Calculated properties

In$_2$PAs (space group R3m, #160) by MS2 -> formation energy -0.21 eV atom⁻¹
Ga$_4$P$_3$As (space group Cm, #8) by revPBE (remark: doubtful: it includes the strain energy of another functional's geometry) -> formation energy -0.38 eV atom⁻¹
PdNiSi$_2$ (space group Pmn2$_1$, #31) by r2SCAN -> formation energy -0.44 eV atom⁻¹
LaAlO3 (space group P3m1) by r2SCAN (remark: doubtful: it includes the strain energy of another functional's geometry) -> formation energy -2.95 eV atom⁻¹; vs experiment: La2Al2O6 (R-3c): formation enthalpy = -3588 kJ/mol, or -3.7185 eV/atom (298 K)